formula & symmetry & system & theory & remark & result \\
\hline
gallium(III) arsenide & F-43m, no. 216 & B substituting for Ga at an intrinsic stacking fault (ISF) on (111), charge 0 & r2SCAN (VASP) & - & ΔV_rel at a site remote from the fault plane -21.1 Å^3 \\
clean Si(001)-2×1, with one As atom just under the site & - & reaction GeH4(g) → GeH3* + H* (dissociative adsorption) at the two atoms of one dimer (bare Si and bare Si), 2.36 nm² cell & r2SCAN+rVV10 & this method missed its lab check on barriers & activation energy from the adsorbed state 0.42 eV; ΔETS with reactants at infinite separation as reference -0.01 eV; energy barrier of the reverse step 2.21 eV; max(Ej − Ei) over all states i and later states j of the reaction path 0.42 eV \\
gaseous IrCp(CO)⁻ & - & doublet, anion of: carbonyl(cyclopentadienyl)iridium & ωB97X-D3(BJ) & - & Hirshfeld charge on Ir -0.15 e; cyclopentadienyl Hirshfeld charge q(Cp) -0.46 e; Hirshfeld fragment charge of CO -0.39 e; Hirshfeld Nα − Nβ for the Ir atom 0.71; Hirshfeld spin population of the cyclopentadienyl (Cp) group 0.15; Hirshfeld spin density on the CO ligand 0.15 \\
bare amorphous HfO2 surface & - & butanethiol adsorbed, 1.19 nm² cell & ωB97M-V//r2SCAN+rVV10 & not checked against measurements; one patch of a glass that a learned potential made & molecular adsorption energy (negative if bound) -1.67 eV \\
dipalladium silicide (10-10) & P-62m, no. 189 & outer planes as cut: Pd/Pd/Si/Pd at depths of 0.0/1.2/1.5/1.9 Å & optB88-vdW//rev-vdW-DF2 & not checked against measurements & surface energy σ (at mid-range chemical potentials) 1.81 J m-2 \\
gas-phase dissociation SnCl3(OAc)⁻ → SnCl2(OAc)⁻ (rearranged) + Cl & - & - & ωB97M-V//ωB97X-D3(BJ) & not checked against measurements & E_diss at 0 K 1.97 eV \\
a-SiOCN (11 at.% H, Si40O40N18C10H14 supercell) & - & reaction Si-O + NH3 → Si-NH2 + H-O of one molecule with one Si-O bond, at one 1.65 Å bond picked for a low transition state and for a low product, with the attacked Si bonded to 2 O and 2 N, and the leaving O to 2 Si at an angle of 134° to the bond & r2SCAN+rVV10 & this method missed its lab check on reaction energies; the glass is a bond-switching model & energy of reaction from the separated gas molecule and glass, negative when energetically favored -0.96 eV \\
C2H4/TiSi2(021) adsorption system (C49 phase, Si outermost layer, axes ordered a < c < b) & - & - & r2SCAN+rVV10//rev-vdW-DF2 & the same calculation in rev-vdW-DF2 missed its lab check on binding energies & ΔG_ads (harmonic approximation, 200 °C, 10 Pa) -0.17 eV; ΔG_ads (harmonic approximation, 300 °C, 10 Pa) 0.09 eV; ΔG_ads (harmonic approximation, 400 °C, 10 Pa) 0.34 eV \\
amorphous In-Zn oxide (In:Zn = 1:1) & - & O atom (bonded to 3 In and 1 Zn; 3.43 Å from the defect) at an O vacancy (charge +2; the missing O was bonded to 3 In and 2 Zn; nearest metals In at 2.0 Å, In at 2.4 Å, Zn at 2.5 Å, Zn at 2.7 Å and In at 2.7 Å) & r²SCAN & not checked against measurements; a learned potential made the glass; without the cell's charged background, about 0.2 eV higher per unit of positive charge; with the core hole its sign may differ & initial-state O 1s binding energy relative to the average for oxygen in the defect-free film 0.36 eV; defect-induced initial-state shift in the O 1s binding energy of the same atom -0.13 eV \\
SiMe3(NMe2) adsorbed on 4H-SiC(0001), with one H on each top Si atom & - & coverage 1.02 per nm², intact & rev-vdW-DF2//r2SCAN+rVV10 & not checked against measurements & electronic adsorption energy ΔE_ads, exothermic negative -0.42 eV \\
pair of neutral Na and V atoms in vacuum & - & lowest electronic state found, spin-unrestricted & scalar-relativistic PBE0 & unlike r2SCAN's & net number of unpaired electrons at 0.9 Å 0.00 \\
surface reaction BN(ads) → B(ads) + N(ads) on Al-terminated RuAl(100) & - & - & optB88-vdW//rev-vdW-DF2 & not checked against measurements & reaction energy with each species adsorbed separately 1.44 eV \\
dissociation of adsorbed MoH2 into MoH* and H* on Si-terminated Mo5Si3(110) & - & - & r2SCAN+rVV10//rev-vdW-DF2 & the same calculation in rev-vdW-DF2 missed its lab check & reaction barrier measured from the adsorbed reactant 0.03 eV \\
3C-SiC (F-43m) with Sb on 3.7% of the Si sites (1.8×10²¹ cm⁻³) & - & periodic array of neutral dopants, at the undoped r2SCAN lattice, site symmetry -43m & r²SCAN & not checked against measurements & interatomic distance from Sb averaged over its first nearest neighbors (1NN) 2.052 Å; deviation of the antimony position from the ideal site 0.00 Å; mean nearest-neighbour distance at the substitution site in the pristine host 1.887 Å \\
H-covered Si(100)-p(2×1) with all dimers doubly occupied (one H per dimer Si) & - & C atom (in C5H6F3O2; bonded to 3 H and C) of reacted trifluoroacetylacetone (enol) (turned into C5H6F3O2 (with H from the slab, on Si)), coverage 0.85 per nm² & r2SCAN+rVV10 & other products may be lower & bond length d(C-H) 1.09 Å; C-C bond distance 1.49 Å; height above the topmost non-hydrogen atom of the adsorbate-free surface 5.1 Å \\
amorphous phase of In-Ga-Zn-O with 2:2:1 cation stoichiometry & - & O atom (bonded to 3 In; 3.49 Å from the defect) at interstitial H (charge -1; as a hydroxyl; nearest metals In at 2.5 Å, Zn at 2.5 Å, In at 2.9 Å, Zn at 3.0 Å and In at 3.2 Å) & LAK on r2SCAN geometries & such values missed their lab check; a learned potential made the glass; metals trap two of the electrons, and in HSE06 such forms are almost never as stable as charge +1; includes a lasting rearrangement of the glass & nuclear quadrupole coupling constant C_Q of ¹⁷O 5.05 MHz \\
wolfram & Im-3m, no. 229 & in shear on (001) along [100], other stresses relaxed & RPBE & not checked against measurements & engineering shear strain γ at the ideal shear strength 22.6 % \\
perovskite-phase SrTiO3 & - & (110) film at +3% biaxial strain, space group Cc, pseudocubic axes a ≤ b & LDA & the same calculation in PBEsol on the r2SCAN+rVV10 structure missed its lab check & ε∞ along a 6.06; b-axis optical permittivity 6.06; ε∞ (E ∥ c) 5.73 \\
bare NiAl(110) & - & C atom (bonded to 2 H and C, and to Ni of the surface; one of 2 alike) of intact adsorbed C2H4, coverage 1.08 per nm² & r2SCAN ΔSCF on r2SCAN+rVV10 geometries & not checked against measurements & C 1s core-electron binding energy shift (ΔCEBE) from C attached to 2 H and another C in an isolated C2H4 molecule, with the adsorbate-free slab's work function added -2.05 eV; initial-state term of ΔEB(C 1s) relative to C bonded to 2 H and C in gaseous C2H4 (adsorbate-free work function φ added to the surface EB) 1.56 eV; final-state contribution to the C 1s core-level shift relative to C bonded to 2 H and C in gas-phase C2H4 after adding the work function of the adsorbate-free surface -3.61 eV \\
gaseous Mo(O)H & - & name: hydridooxomolybdenum & binary-encounter-Bethe (BEB) theory on Hartree-Fock orbitals with an ωB97M-V threshold & not checked against measurements; Hartree-Fock's electronic state may differ from DFT's & electron-impact ionisation rate coefficient for Maxwellian electrons at kT = 2 eV 3.1e-16 m³/s; electron-impact ionisation rate coefficient for Maxwellian electrons at kT = 3 eV 2e-15 m³/s; electron-impact ionisation rate coefficient for Maxwellian electrons at kT = 5 eV 1.1e-14 m³/s; electron-impact ionisation rate coefficient for Maxwellian electrons at kT = 10 eV 5e-14 m³/s \\
amorphous In-Ga-Zn oxide (In:Ga:Zn = 4:1:1) & - & O atom (bonded to 2 In, 1 Ga and 1 Zn; 3.92 Å from the defect) at interstitial H (charge +1; as a hydroxyl; nearest metals Zn at 2.4 Å, In at 2.5 Å, In at 2.6 Å, In at 2.7 Å and In at 2.7 Å) & r²SCAN & not checked against measurements; a learned potential made the glass; without the cell's charged background, about 0.2 eV higher per unit of positive charge; with the core hole its sign may differ & initial-state O 1s binding energy relative to the average for oxygen in the defect-free film 0.73 eV; defect-induced initial-state shift in the O 1s binding energy of the same atom 0.46 eV \\
polar orthorhombic ZrO2 (space group Pca2_1) with compensating V_O on 3.12% of O sites and Y on 12.5% of cation sites, the dopants filling adjacent cation planes normal to the b axis in turn & - & stress-free, Zr28Y4O62 cell, single domain, axis 1 the long one and 3 along the polarization as counted from fluorite & LDA & not checked against measurements; the polar phase is strongly distorted & elastic stiffness constant C44 59 GPa; elastic stiffness constant C55 47 GPa; elastic stiffness constant C66 86 GPa \\
indium gallium oxide (amorphous, 1 In per 2 Ga) & - & O atom (bonded to 1 In and 2 Ga at 1.84 to 2.10 Å), defect-free, quenched sample 1 & r2SCAN with semicore states & such values missed their lab check; a learned potential made the glass & nuclear quadrupole coupling constant C_Q of ¹⁷O 4.35 MHz \\
gas-phase reaction Al(CH3CH(CH2)CH3)2(Me-amd) → Al(CH3NC(CH2)NCH3)(CH3CH(CH2)CH3) + CH3CH(CH3)CH3 & - & Me-amd: N,N'-dimethylacetamidinate & PBE0-D3(BJ) & - & abs(ν_imag) at the TS 1350 cm-1; breaking C-H bond distance at the TS 1.532 Å; breaking Al-C bond distance at the TS 2.245 Å; transition-state C–H distance for the bond being formed 1.409 Å \\